First-principles data

Crystal & Symmetry & Case & Theory & Remark & Result \\
\hline
an isolated pair of neutral Cr and Ba atoms & - & lowest electronic state found, relative to the separate atoms & scalar-relativistic LDA & not checked against measurements & pair potential V(r) at r = 0.3 Å 8293.6 eV; pair potential V(r) at r = 0.35 Å 5601.3 eV; pair potential V(r) at r = 0.4 Å 3942.0 eV; pair potential V(r) at r = 0.45 Å 2829.0 eV; pair potential V(r) at r = 0.5 Å 2029.1 eV; pair potential V(r) at r = 0.6 Å 1090.2 eV \\
isolated neutral Rh–Os atom pair & - & lowest-lying state found, classical elastic scattering, repulsive part of the interaction, vs. relative kinetic energy & scalar-relativistic r²SCAN & not checked against measurements & momentum-transfer cross section at 100 eV 4.81 Å²; momentum-transfer cross section at 300 eV 3.31 Å²; momentum-transfer cross section at 1000 eV 1.99 Å²; momentum-transfer cross section at 3000 eV 1.13 Å² \\
bare Ir(111) surface & - & surface Ir atom (bonded to H and 9 Ir, and to Al of the adsorbate; 0.1 Å above the adsorbate-free surface's top heavy atom; one of 3 alike) beside reacted AlH3(NMe3) (split into C3H9AlN (on Ir) and 3 × H (on Ir)), at a coverage of 0.98/nm² & r²SCAN+rVV10 & other products may be lower & iridium–hydrogen bond length 1.63 Å; d$_{min}$(Ir–Ir) 2.65 Å; maximum Ir–Ir bond length 2.92 Å; iridium–aluminum bond distance to the adsorbate 2.38 Å \\
monoclinic hafnia & P2$_1$/c & Si-on-Hf substitution paired with a N-on-O substitution, lowest-energy configuration for each charge state & DD-r²SCAN & the supercell may bias an open shell's anisotropy; not checked against measurements & P$_{min}$ (q = +2, E$_F$ at VBM), lowest principal value of the elastic dipole tensor P$_{ij}$ (P > 0 for expansion) -10.3 eV; middle eigenvalue of the elastic dipole tensor, charge state +2, E$_F$ at the valence band maximum (positive for lattice expansion) 1.4 eV; elastic dipole tensor, max. principal value (q = +2, E$_F$ at VBM, > 0 for expansion) 15.4 eV \\
gas-phase dissociation AlCl3(SMe2) → AlCl3 + Me2S & - & - & ωB97M-V//ωB97X-D3(BJ) & not checked against measurements & bond dissociation energy at 0 K 1.25 eV \\
reaction MoCpN* → MoN* + (Cp)* on Mo(111) & - & - & rev-vdW-DF2 & DFT didn't follow the whole path & Mo-C bond length in the transition state (breaking bond) 2.29 Å; magnitude of the imaginary vibrational wavenumber at the saddle point, slab kept rigid 81 1/cm; net Bader charge of the adsorbate at the transition state -1.22 e; E$_{ZPE}$(TS) − E$_{ZPE}$(IS) -0.08 eV \\
Si$_3$N$_4$ in non-crystalline form & - & reaction Si-N + H2S → Si-SH + H-N of one molecule with one Si-N bond, transition-state structure, one representative bond of initial length 1.74 Å between the attacked Si (bound to 4 N) and the departing N (bound to 3 Si, at 109° and 130° to the bond) & r²SCAN+rVV10 & a learned potential made the glass; other bonds change too; the attacked bond doesn't fully break & ν$_{imag}$ (rest of the glass frozen) 739 1/cm; distance of the departing nitrogen atom from the attacked silicon atom 1.85 Å; r(Si_attacked–S_molecule) 2.45 Å; distance d(S–H) between the molecule's S and the H being transferred 1.42 Å; N(leaving)–H(transferred) distance 1.44 Å \\
low quartz (silicon dioxide) & - & P-on-Si substitution paired with an As-on-Si substitution, charge +1, spin 1/2, about C1 symmetry, nucleus: O with 1 P at 1.53 Å and 1 Si at 1.66 Å, 4.32 Å from the atom with the most spin & PBEsol on HSE06 geometries & this charge is never the stable one & Fermi contact hyperfine coupling a$_{iso}$ of ¹⁷O -9.14 MHz; anisotropic ¹⁷O hyperfine coupling constant b (A∥ = a + 2b) -4.00 MHz; oxygen-17 quadrupole coupling constant (QCC) -6.77 MHz; integrated spin magnetization in the atom's Voronoi volume 0.023 electrons \\
amorphous In-Zn oxide (In:Zn = 5:1) & - & O atom (bonded to 3 In and 1 Zn; 2.57 Å from the defect) at an O vacancy (charge +2; the missing O was bonded to 4 In and 1 Zn; nearest metals Zn at 2.2 Å, In at 2.5 Å, In at 2.6 Å, In at 2.7 Å and In at 2.8 Å) & DFT-r2SCAN & not checked against measurements; a learned potential made the glass; without the cell's charged background, about 0.2 eV higher per unit of positive charge; with the core hole its sign may differ & initial-state O 1s core-level binding energy shift relative to the O average in the defect-free film 0.75 eV; initial-state O 1s core-level binding energy shift relative to the same atom in the defect-free structure 0.39 eV \\
wurtzite gallium(III) nitride & P6$_3$mc & N interstitial paired with a N interstitial, charge +2, atom: N with 2 N at 1.29 to 1.37 Å and 1 Ga at 1.93 Å, part of the defect & DFT-r2SCAN & - & ground-state Bader charge of N -0.29 e; shift in the QTAIM atomic charge of N from its value in the defect-free crystal 1.32 e \\
Ga-doped m-Hf$_{0.5}$Zr$_{0.5}$O$_2$ (P21/c), 6.25 cat% Ga, with 1.56% compensating O vacancies & - & epitaxial constraint: polar phase (111), biaxial strain +3%, orientation of lowest energy for this phase, 1 SQS, Hf$_{15}$Zr$_{15}$Ga$_2$O$_{63}$ & DFT (LDA) & not checked against measurements & shortest edge length of the pseudo-cubic unit cell 4.928 Å; intermediate pseudocubic lattice parameter 5.088 Å; largest pseudocubic lattice parameter 5.270 Å \\
polar dissociation of an isolated SeOBr$_2$ molecule to SeBr$_2$⁺ and O⁻ by electron impact & - & - & r²SCAN-D4//ωB97X-D3(BJ) & not checked against measurements & minimum energy thermochemically required for the reaction at 0 K 11.10 eV \\
Rh(111) with 1.0 Cl per nm² on its terrace & - & etch step *RhCl2 + *Cl → RhCl3(g) (the Rh is an adatom, and takes Cl from the terrace), 0.99 nm² cell & rev-vdW-DF2//r²SCAN+rVV10 & not checked against measurements; a higher saddle may lie on the way; its electronic state is in doubt; r2SCAN+rVV10's magnetism here may be an artefact & activation barrier 0.37 eV; backward barrier from the adsorbed product state 0.06 eV \\
m-HfO$_2$(001) with TiN(111) top and bottom electrodes & - & Hf atom (bonded to 6 O at 2.00 to 2.29 Å; 2.5 Å into the monoclinic HfO2(001) from the electrode's outer plane) in a stack & LAK ΔSCF on r²SCAN geometries & atoms' shifts narrowly missed their lab check; one small model of the interface; the oxide's binding energies are probably too high & E$_B$^F(Hf 4f, solid) − E$_B$^V(Hf 4f, HfF$_4$ gas) -8.76 eV \\
InGaZnO$_4$ in the R3m structure with 25% Ti occupancy of the Zn positions (dopant density 3.1×10²¹ cm⁻³) & - & Ga and Zn on separate crystal planes, periodically arranged neutral dopants, cell fixed to the undoped r2SCAN one, spin-orbit interaction omitted & LAK on r²SCAN geometries & not checked against measurements; dopant states pin the Fermi level, so the carrier count is an estimate; the valence band edge is ill-defined & shift due to doping of the lowest-energy majority-spin level arising from the splitting of the valence band maximum (VBM) -1.982 eV; spectral weight carried by the lowest level split from the top of the valence band, for majority spin 7 %; change in energy with doping of the next-to-lowest level split from the top of the valence band, for majority spin -1.033 eV; spectral weight of the 2nd-lowest sublevel of the split VB edge for majority spin 9 %; shift on doping of the third-lowest level into which the valence band edge splits (majority spin) -0.909 eV; spectral weight of the third-lowest level into which the valence band edge splits (majority spin) 12 % \\
gaseous GaH3(OMe2) & - & name: (dimethyl ether)trihydridogallium & r²SCAN-D4//ωB97X-D3(BJ) & not checked against measurements & vertical ionisation energy (VIE) 9.65 eV; adiabatic ionisation potential (AIP) 8.72 eV \\